Calculated properties

| Compound | Case | Method | Remark | log10(rate/s⁻¹) at T = 100 °C, Grotthuss-type proton hop from O to O with the lowest barrier, charge +1 | log10(rate/s⁻¹) at T = 250 °C, Grotthuss-type proton hop from O to O with the lowest barrier, charge +1 | log10(rate/s⁻¹) at T = 400 °C, Grotthuss-type proton hop from O to O with the lowest barrier, charge +1 |
|---|---|---|---|---|---|---|
| H_i defect in amorphous In-Zn oxide, cation ratio In:Zn = 1:3 | site-averaged value | HSE06 (relaxed in HSE06) + transition-state theory with r²SCAN prefactors | a learned potential made the glass; not checked against measurements | 5.7 | 7.8 | 8.9 |
| interstitial H in a non-crystalline In-Ga-Zn mixed oxide (In:Ga:Zn = 2:3:1 by moles of metal) | site-averaged value | HSE06 (relaxed in HSE06) + transition-state theory with r²SCAN prefactors | a learned potential made the glass; not checked against measurements | 5.4 | 7.6 | 8.7 |